Computed values

| Formula | Space group | System | Theory | Remark | Result |
|---|---|---|---|---|---|
| Si–O bond cleavage in Si(OH)3-OSi(OH)3 (a cluster model of SiO2) by F⁻ in aqueous solution | - | 6 further explicit waters, etchant at 1 mol/L, associative path | ωB97M-V/C-PCM//B3LYP-D4 | this method missed its lab check; the change with temperature is unreliable | log10 of the Eyring rate constant per bond (s⁻¹) at 80 °C and 1 M etchant 3.9 |
| Al at the Σ11 (332) symmetric tilt grain boundary about [1-10] in bcc Mo | - | one solute atom per 0.93 nm² | DFT (r2SCAN) | this method missed its lab check | energy change on moving the solute from a substitutional site in bulk Mo to the most stable segregation site -0.19 eV |
| diamond cubic Si | Fd-3m, No. 227 | Al–Pt complex (Al_Si–Pt_Si), charge 0, spin 1/2, about C1 symmetry, nucleus: Si with 4 Si at 2.35 to 2.36 Å, 3.77 Å from the atom with the most spin | DD-PBE0 on HSE06 geometries | - | net unpaired spin inside the atomic Voronoi polyhedron 0.030 electrons |
| bare Ru(0001) surface | - | reaction HfI4 → HfI3* + I* at a full inhibitor layer of trimethoxy(propyl)silane (bound by Si(nPr)(OMe)3 → SiC6H15O3* + ½ H2; 1.9 per nm²), less one molecule per cell,, 1.57 nm² cell | optB88-vdW//r²SCAN+rVV10 | not checked against measurements; an unconfirmed saddle | apparent activation energy relative to the separated reactants -4.24 eV; activation barrier from the adsorbed state 0.21 eV; change in transition-state energy due to the inhibitor (inhibited − uninhibited, most favorable site on each) 0.40 eV |
| amorphous Al2O3 surface at a coverage of 7.2 OH per nm² | - | N atom (in NH2; bonded to 2 H, and to O of the surface; accepting an H bond from O) of reacted NH (turned into NH2 (with H from the slab, on O)), coverage 0.90 per nm² | HSE06 ΔSCF on r²SCAN+rVV10 geometries | not checked against measurements; one small patch, and a learned potential made the glass; the surface is metastable, as it has a lower form; other products may be lower | N 1s binding energy shift relative to N bonded to 3 H in gas-phase NH3 0.49 eV |
| NbN | Fm-3m, No. 225 | in tension along [100], other stresses relaxed | DFT (PBEsol) | not checked against measurements; in r2SCAN the structure is unstable, or nearly so, even before it's strained; earlier instabilities weren't tested | nominal tensile strain at the stress maximum 12.5 % |
| transition state of the gas-phase reaction Zr(N(CH3)2)4 + cyclo[CH2SiH2CH2SiH2] → Zr(CH2SiH2CH2SiH2N(CH3)2)(N(CH3)2)3 | - | singlet path; second reactant: a molecular model of a carbosilane ring of two Si; surface modeled: a low-k organosilicate | ωB97X-D3(BJ) | another of the model's groups binds in the highest saddle, which may lie too low | d(Zr–N) of the breaking bond 2.33 Å; breaking-bond Zr-N MBO 0.34; d(Si–C) of the breaking bond 2.14 Å; breaking-bond Si-C MBO 0.66; length of the forming Zr–C bond 2.58 Å; Mayer bond order of the developing zirconium–carbon bond 0.33 |
| InGaZnO4 in the amorphous phase | - | Ga atom (bonded to 4 O; 2.70 Å from the defect) at interstitial H (charge -1; as a hydroxyl; nearest metals Zn at 2.5 Å, Zn at 2.5 Å, Ga at 2.7 Å, In at 2.9 Å and Ga at 3.0 Å) | DFT (r2SCAN) | such values missed their lab check; a learned potential made the glass; it may ionize in a larger cell; metals trap two of the electrons, and in HSE06 such forms are almost never as stable as charge +1 | gallium-71 quadrupolar coupling C_Q 10.4 MHz; EFG asymmetry parameter η 0.56 |
| gas-phase ion-pair process e⁻ + TeO(OH) → TeO⁺ + OH⁻ + e⁻ | - | - | PBE0-D3(BJ)//ωB97X-D3(BJ) | not checked against measurements | thermochemical onset at 0 K 10.53 eV |
| bare (110) face of RuAl | - | I atom (bonded to 2 Ru of the surface; one of 3 alike) of reacted SiI4 (split into ISi (on Ru) and 3 × I (on Ru)), coverage 1.00 per nm² | PBEsol ΔSCF on r²SCAN+rVV10 geometries | its lab check passed, but had no case like this; other products may be lower | I 3d5/2 core-electron binding energy (CEBE) from EF on a scale anchored to one measured line 619.67 eV |
| decomposition step of surface-bound cyclic CH2CH2CH2CH2CH to cyclic CH2CH2CH2CHCH plus adsorbed H on W(110) | - | - | harmonic transition-state theory on r²SCAN+rVV10//rev-vdW-DF2 | the same calculation in rev-vdW-DF2 missed its lab check on barriers | log10 of the forward rate coefficient in s⁻¹ at 200 °C 11.9; log10 of the forward rate coefficient in s⁻¹ at 300 °C 12.1; log10 of the forward rate coefficient in s⁻¹ at 400 °C 12.3; log₁₀(k_−1/s⁻¹), reverse step, per site with θ = 1 for each reacting adsorbate, T = 300 °C 3.7 |
| the aqueous reaction HBr + InCl2(SbH2)(H2O) → InBrCl2(H2O) + SbH3 | - | undissociated molecules at 1 mol/L in pure water, no explicit solvent | ωB97M-V/C-PCM//B3LYP-D4 | checked against only a few measurements | Gibbs free energy of reaction at 25 °C -28.1 kJ mol⁻¹ |